r2SCAN+U predicts that cubic CoO (space group F$\bar{4}$3m) has a density of 5.24 g/cm³. Experiment gives CoO (fcc, Fm-3m) a density of 6.45 g/cm³.